DFT results

[r²SCAN+rVV10] gaseous (1,5-cyclooctadiene)(ethylcyclopentadienyl)iridium (Ir(EtCp)(cod)), Ir atom (bonded to 9 C), gas phase, single molecule: shortest Ir–C bond = 2.10 Å, distance from Ir to its farthest bonded C neighbor = 2.31 Å